Calculated properties

At the mBEEF level, Na$_{2}$AlH$_{5}$ in P4/mmm, #123 shows a direction-averaged hole mass m$_{h}$ (harmonic mean) of 0.990 m_e.
According to GGA-PBEsol, Mn2MoN in R3m (+1% biaxial strain in the (11-20) plane) has a V/N of 11 Å^3/atom.
According to GGA-PBEsol, Rh$_{6}$Pt in C2/m, #12 has an electronic DOS in a window of about ±0.2 eV centered on the Fermi energy of 1.372 states/eV per atom, a Voigt–Reuss–Hill shear modulus of 164.5 GPa, a Young's modulus (Voigt–Reuss–Hill average) of 416.3 GPa, a polycrystalline Poisson's ratio ν (Hill average) of 0.265, a longitudinal sound velocity v$_{l}$ (polycrystalline) of 6.053 km/s and a S-wave velocity of the polycrystalline material of 3.421 km/s.
At the CAM-B3LYP level, Mg$_{2}$Zn$_{3}$Se$_{2}$O$_{3}$ in P1, #1 (constrained to the Mg$_{2}$Zn$_{3}$S$_{2}$O$_{3}$ lattice) shows a computed smallest valence-to-conduction band gap at the same k-point of 5.246 eV.
According to GGA-PBEsol, ordered Ba$_{0.5}$Sr$_{0.5}$AgO$_{4}$ in P1, #1 has a direction-averaged hole mass m$_{h}$ (harmonic mean) of 2.860 m_e.
According to r²SCAN, LiOsP$_{2}$O$_{6}$ in R3m, #160 (remark: doubtful) has a direction-averaged hole mass m$_{h}$ (harmonic mean) of 7.839 m_e.
At the PET-OMat-S (machine-learned potential) level, Sr$_{2}$VInAl$_{2}$S$_{8}$ in P$\bar{4}$2m, #111 shows a formation energy of -1.3 eV atom⁻¹.
According to LDA, TaPtTe$_{4}$ in P2/m, #10 has an electronic DOS in a window of about ±0.2 eV centered on the Fermi energy of 0.598 states/eV per atom.
According to r²SCAN, LaLuP2 in P4/mmm has a formation energy of -1.7 eV atom⁻¹.
According to SG4, NbCu2 in I4/mmm has a Θ$_{D}$ (elastic) of 364.9 K.
At the PET-OMAD-S (machine-learned potential) level, ordered ZrPtSn$_{0.25}$Ge$_{0.25}$Si$_{0.5}$ in Pm, #6 (ε_[001] = +1.2%, uniaxial) shows a V/N of 20 Å^3/atom.
At the HSE level, Ca$_{3}$GeO$_{5}$ in P$\bar{4}$3m, #215 ((001)-plane biaxial strain: -1%) shows a computed smallest valence-to-conduction band gap at the same k-point of 4.172 eV, a ΔE vs. the undeformed cell of 0.955 meV/atom and a half-trace of the in-plane stress tensor (compression negative) of -0.948 GPa.